Simulation summary

compound; symmetry; case; method; remark; result
CH2CH* dissociation to CH2* and CH* on the mixed Ni/Si termination of NiSi(010) (b < a < c setting); -; -; rev-vdW-DF2; not checked against measurements; reaction energy (each species adsorbed separately) -0.25 eV
single Co atom on freestanding 1T-SnS2 monolayer with one S vacancy in the top S layer; -; where the adatom comes to rest from above, 2D periodic sheet model with 47 atoms; r²SCAN+rVV10; -; "highest filled level relative to the vacuum (on the atom's side) -6.03 eV; lowest empty level relative to the vacuum (on the atom's side) -5.18 eV"
polar orthorhombic (Pca21) Hf0.5Zr0.5O2 with Ge on 6.25% of the cation sites; -; (111) film at 0% biaxial strain, one quasi-random Hf15Zr15Ge2O64 cell, uniform polarization reversal with the polar and spacer layers swapping roles; r²SCAN+rVV10; -; "mean travel of the anions relative to the cations 0.481 Å; effective charge of an anion over its travel -1.93 e"
fluorinated rutile SnO2(110), with 4.7 terminal F and 4.7 bridging F per nm², after adsorbing 4.7 HF per nm²; -; 1.29 nm² cell; r²SCAN+rVV10; "a rebuilt layer, which a real surface needn't reach; sensitive to the slab's thickness"; "mean Bader charge before the modification (surface O bonded to 1 H of the added atoms) -1.30 e; mean Bader charge after the modification (surface O bonded to 1 H of the added atoms) -1.29 e; mean length of the intact back bonds to Sn before the modification (surface O bonded to 1 H of the added atoms) 2.047 Å; mean length of the intact back bonds to Sn after the modification (surface O bonded to 1 H of the added atoms) 2.067 Å"
IrF4* → IrF3* + F* on Al/Ir-terminated IrAl(110); -; -; rev-vdW-DF2; this method puts whole depositions too far uphill; reaction energy (each species adsorbed separately) -0.25 eV
bixbyite-structure Y2O3(111) fluorinated to 3.1 F per nm²; -; reaction Y* + 3 F* + 2 CH4(g) → Y vacancy + YF(CH3)2(g) + 2 HF(g) at a top Y atom (originally bonded to 3 O and 3 F), lateral cell area of 1.94 nm²; HSE06-D3(BJ)//r²SCAN+rVV10; r2SCAN+rVV10 missed its lab check on which materials etch; overall reaction energy per atom removed 13.82 eV
gas-phase dissociative electron attachment e⁻ + Cr(acac)3 → Cr(acac)2 + acac⁻; -; acac: acetylacetonato; PBE0-D3(BJ)//ωB97X-D3(BJ); not checked against measurements; thermochemical threshold energy at 0 K 0.51 eV
TaCl5 adsorbed on bare anatase TiO2(101); -; coverage 0.86 per nm², intact; RPBE-D3//r²SCAN+rVV10; not checked against measurements; adsorption energy (negative if bound) -1.64 eV
amorphous Ga-Zn oxide (Ga:Zn = 1:5); -; "Ga atom (bonded to 4 O; 3.94 Å from the defect) at an O vacancy holding one H (charge -1; as H on metal; the missing O was bonded to 4 Zn; nearest metals Zn at 1.4 Å, Zn at 1.6 Å, Zn at 1.8 Å, Zn at 2.2 Å and Zn at 3.6 Å)"; r2SCAN; "not checked against measurements; a learned potential made the glass; metals trap two of the electrons, and in HSE06 such forms are almost never as stable as charge +1; without the cell's charged background, about 0.2 eV higher per unit of positive charge; with the core hole its sign may differ"; "initial-state Ga 1s binding-energy shift (relative to its element's mean in the defect-free film) 0.33 eV; initial-state Ga 1s binding-energy shift (relative to the same atom without the defect) 0.22 eV"
ZrO2; Pca21; tantalum on the zirconium site; r2SCAN; -; "distance from the Ta atom to its nearest neighbour, O (charge 0) 1.99 Å; displacement of the Ta atom from the lattice site (charge 0) 0.04 Å; distance from the Ta atom to its nearest neighbour, O (charge -1) 2.09 Å; displacement of the Ta atom from the lattice site (charge -1) 0.07 Å"
1T-HfS2; P-3m1; interstitial zinc atom, at the chemical-potential limit giving the lowest formation energy, Δμ(Zn) = -0.1 eV (elemental reference); r²SCAN+rVV10 with HSE06 band edges; "a lower state may be missing; not checked against measurements"; "formation energy with Fermi level at valence band top (charge +2) -2.46 eV; formation energy with Fermi level in mid gap -0.61 eV"
an isolated pair of neutral Be and Kr atoms; -; lowest electronic state found, spin-unrestricted; scalar-relativistic r²SCAN; -; "net number of unpaired spins (2.4 Å apart) 0.00; net number of unpaired spins (2.6 Å apart) 0.00; net number of unpaired spins (2.8 Å apart) 0.00; net number of unpaired spins (3 Å apart) 0.00; net number of unpaired spins (3.25 Å apart) 0.00; net number of unpaired spins (3.5 Å apart) 0.00"
Sc(cyclo[CCHCHCHCH])(Me-amd)Cp adsorbed on Al/Sc-terminated Al3Sc(111); -; Me-amd: N,N'-dimethylacetamidinate; optB88-vdW//rev-vdW-DF2; the same calculation in rev-vdW-DF2 missed its lab check; formation energy (against Sc(s), CH4(g), NH3(g) and H2(g)) 10.16 eV
OH- and NH-terminated β-Si3N4(0001) (6.0 OH/nm², 6.0 NH/nm²); -; reaction O-H* + Ru(PhEt)(Et-chd) → O-Ru(PhEt)(Et-chd·H)* (Ru(PhEt)(Et-chd) = (1-ethyl-1,4-cyclohexadiene)(ethylbenzene)ruthenium), surface cell area 1.50 nm², p = 10 Pa; transition-state theory on ωB97M-V//r²SCAN+rVV10; "r2SCAN+rVV10 missed its lab check on sticking probabilities; a lower path may exist; the product can fall back, so it assumes a further step that takes 1 s; the slab has a lower form"; "log10 of the net rate per site in s⁻¹, ignoring competing reactions (150 °C) -12.2; log10 of the net rate per site in s⁻¹, ignoring competing reactions (250 °C) -13.0; log10 of the net rate per site in s⁻¹, ignoring competing reactions (350 °C) -13.5; log10 of the net rate per site in s⁻¹, ignoring competing reactions (450 °C) -13.9"
amorphous mixed oxide of indium, gallium and zinc in the atomic proportions 3:1:2; -; "In atom (neighbours O at 2.14, 2.15, 2.23, 2.27, 2.28 and 2.29 Å; nearest metal In at 3.16 Å; 4.65 Å from the defect) at interstitial H (charge 0; as H on metal; nearest metals In at 2.4 Å, Zn at 2.7 Å, Zn at 2.8 Å, Zn at 3.0 Å and In at 3.1 Å)"; r2SCAN; "a learned potential made the glass; the structure isn't a minimum in HSE06; this form is never the stable one in HSE06"; "net s spin on the atom (in its PAW sphere) 0.001 electrons; net p spin on the atom (in its PAW sphere) 0.002 electrons; net d spin on the atom (in its PAW sphere) 0.001 electrons"
fragmentation of gas-phase Ru(CO)(PH3)⁺ to PH3⁺ and neutral Ru(CO); -; -; ωB97M-V//ωB97X-D3(BJ); not checked against measurements; dissociation energy at 0 K 4.57 eV
gaseous TaCl3(acac); -; name: (acetylacetonato)trichlorotantalum; ωB97M-V//ωB97X-D3(BJ); not checked against measurements; adiabatic ionization energy 6.14 eV
Al/Rh-terminated RhAl(110) with adsorbed CH3CH(CH3)CH3; -; -; RPBE//rev-vdW-DF2; the same calculation in rev-vdW-DF2 missed its lab check; "adsorption energy (negative if bound) 0.22 eV; formation energy (against CH4(g) and H2(g)) 2.59 eV"
amorphous In-Ga-Zn oxide (In:Ga:Zn = 2:1:3); -; "Zn atom (bonded to 4 O; 3.55 Å from the defect) at an O vacancy (charge +2; the missing O was bonded to 2 In and 1 Zn; nearest metals Zn at 2.1 Å, In at 2.2 Å, In at 2.3 Å, In at 3.3 Å and Zn at 3.5 Å)"; HSE06 on r²SCAN geometries; "such values missed their lab check; a learned potential made the glass"; quadrupole coupling C_Q of ⁶⁷Zn 23.8 MHz
dipolar dissociation (DD) channel e⁻ + ReH3 → H⁻ + [ReH2]⁺ + e⁻ (gas phase); -; -; CCSD(T)//ωB97X-D3(BJ); "not checked against measurements; a ground state's spin is unsure"; thermochemical threshold energy at 0 K 9.42 eV
MgO; -; niobium on the magnesium site, charge-neutral, N↑ − N↓ = 3; r2SCAN; -; "distance from Nb to O (the 6 nearest O) 2.21 Å; stretching force constant between Nb and O (the 6 nearest O) 7.5 eV/Å²"
MoO(OH)(ads) → MoO(ads) + OH(ads) on Mo5Si3(110) with Si termination; -; -; optB88-vdW//rev-vdW-DF2; "the same calculation in rev-vdW-DF2 missed its lab check; only an estimate, as no saddle converged"; activation barrier from the adsorbed reactant 0.45 eV
wurtzite Al0.67Sc0.33N doped with 8.33% B on the cation sites; -; (0001) film, equibiaxial strain 0%, one SQS realization (Al28Sc16B4N48), lowest unconstrained path found for polarization switching in 48 f.u.; r2SCAN; not checked against measurements; switching barrier 49.8 meV per formula unit
the gas-phase reaction Mo(MeCp)(CO)(NO) + B(OH)(OSiH3)2 → MoH(OB(OSiH3)2)(MeCp)(CO)(NO); -; "second reactant: a molecular model of boron's hydroxyl; surface modeled: silica"; PBE0-D3(BJ)//ωB97X-D3(BJ); not checked against measurements; reaction enthalpy at 298 K -107.8 kJ/mol
0.781 at.% In-substituted Ge (Fd-3m, impurity density 3.4×10²⁰ cm⁻³); -; periodic dopants in the neutral charge state, undoped r2SCAN lattice vectors, spin-orbit effects omitted, bottom of the conduction band taken at L; r2SCAN; not checked against measurements; number of free holes per dopant 1
amorphous Zr2Al2O7; -; reaction Zr-O + HF → Zr-F + H-O of one molecule with one Zr-O bond, at one 2.22 Å bond picked for a low product, with the attacked Zr bonded to 7 O, and the leaving O to 3 Zr at angles of 87° and 104° to the bond, in the product; r²SCAN+rVV10; "a learned potential made the glass; other bonds change too; the molecule splits at another bond first"; "Bader charge of the attacked Zr 2.70 e; Bader charge of the leaving O -1.39 e; Bader charge of the molecule's F -0.80 e; Bader charge of the transferred H 0.65 e"
bare Cu(111) surface; -; ordered monolayer of the carboxylic acid C12H22O2 (R-COOH → RCOO* + ½ H2, R = undec-10-enyl), surface density 3.64 molecules per nm², 1 in each cell; rev-vdW-DF2; -; "number of gauche bonds in the tails 0 per cell; mean number of bonds to the surface 2 per molecule; mean bond length from the molecule's O to the surface's Cu 2.00 Å"
single Mo adatom at a close-packed step on Mo(110) with 50% Bi in the edge row, at every other site; -; -; transition-state theory on PBEsol with r²SCAN+rVV10's prefactor; "the same calculation in r2SCAN+rVV10 missed its lab check on barriers; the adatom is metastable, as it's lower once it enters or rearranges the surface; the added element's arrangement is assumed; the prefactor is assumed, and may be tenfold off"; "rate per path of descending the step by exchange (25 °C) 150000 s⁻¹; rate per path of descending the step by exchange (100 °C) 3.9e+06 s⁻¹; rate per path of descending the step by exchange (250 °C) 1.7e+08 s⁻¹; rate per path of descending the step by exchange (400 °C) 1.4e+09 s⁻¹"
the reaction CH3O* → HCHO* + H* on Ni-terminated δ-Ni2Si(100) (axes b < a < c); -; -; harmonic transition-state theory on rev-vdW-DF2; this method missed its lab check on barriers; "log10 of the forward rate constant in s⁻¹ (200 °C) 3.7; log10 of the forward rate constant in s⁻¹ (300 °C) 5.3; log10 of the forward rate constant in s⁻¹ (400 °C) 6.5; log10 of the backward rate constant in s⁻¹ (300 °C, per site at unit coverages) 10.0"
gas-phase dissociation PCl2(OEt) → PCl2 + OEt; -; -; CCSD(T)//ωB97X-D3(BJ); "not checked against measurements; a structure keeps a stray imaginary mode"; bond dissociation energy at 0 K 3.81 eV
interstitial As at the Σ7 (321)[-111] symmetric tilt grain boundary in diamond-cubic Si; -; q = 0, areal solute density of 1 per 1.66 nm²; DD-PBE0; not checked against measurements; segregation energy from an interstitial site in bulk Si (negative if bound) (most stable site) -3.21 eV
one Ru atom replacing one Si atom 0.4 Å under the Si-terminated (10-12) face of TaSi2; -; -; rev-vdW-DF2; -; "height of Ru above the clean surface's top atoms -0.26 Å; displacement of Ru from the lattice site 0.27 Å; distance from Ru to the nearest Si 2.45 Å; distance from Ru to the nearest Ta 2.57 Å; Bader charge of Ru -0.74 e; largest displacement of a host atom 0.48 Å"